First-principles data

L12 GeNi3, Cu(Ge), 1 in 8 / HSE06 hybrid DFT / D(E) averaged from about 0.4 eV below to about 0.4 eV above E_F: 0.227 states/eV per atom / electron spin polarization in an energy window around E_F: 36.83 % / M_tot per cell: 11.09 μB / largest local magnetic moment (spin contribution): 0.657 μB
Al2BaGa2Sr (space group P4mm, #99), neutral V(Ga) (site 2 of 2), 24-atom cell / DFT-LDA / D(E) averaged from about 0.4 eV below to about 0.4 eV above E_F: 0.499 states/eV per atom